(101)-oriented α-cristobalite SiO2 with a single-silanol surface concentration of 4.9 × 10¹⁴ cm⁻², surface O atom (bonded to Si, and to Hf of the adsorbate; level with the adsorbate-free surface's top heavy atom) beside the adsorbed product of the step O-Hf(MeCp)2(OMe)* + O3 → O-Hf(MeCp)(OMe)(MeCpO3)* (earlier: Hf(MeCp)2Me(OMe) binds at O-H and loses Me as CH4), 0.61 nm⁻² coverage
functional: r2SCAN on r2SCAN+rVV10 geometries
remark: the product may have lower forms
Bader charge of O (ground state): -1.45 e
Bader charge of O (with the core hole, counting its charge): -0.82 e

pristine monoclinic HfO2(001), surface O atom (bonded to 4 Hf; 2.8 Å below the adsorbate-free surface's top heavy atom) beside reacted H2O (split into OH (on Hf) and H (on O)), 0.95 nm⁻² coverage
functional: r2SCAN on r2SCAN+rVV10 geometries
remark: the surface is metastable, as it has a lower form; other products may be lower
Bader charge of O (ground state): -1.35 e
Bader charge of O (with the core hole, counting its charge): -0.82 e

amorphous Al2O3 with 7.2 OH per nm², O atom (bonded to H and C; donating an H bond to O) of intact adsorbed acetic acid, coverage 0.90 per nm²
functional: r2SCAN on r2SCAN+rVV10 geometries
remark: one small patch, and a learned potential made the glass; the surface is metastable, as it has a lower form
Bader charge of O (ground state): -1.23 e
Bader charge of O (with the core hole, counting its charge): -0.72 e
adsorbate's gain of Bader electrons with the core hole (which overstates the charge transfer): 0.14